First-principles data

Task: estimate the r2SCAN+rVV10 result for V/1H-MoTe₂ monolayer with one upper-face Te monovacancy (one V atom, no substrate) (remark: not checked against measurements; the top is a crossing of two electronic states; assumes that the spin changes freely; leaving the opening costs more).
Answer: penetration barrier through the sheet from the most stable site 2.55 eV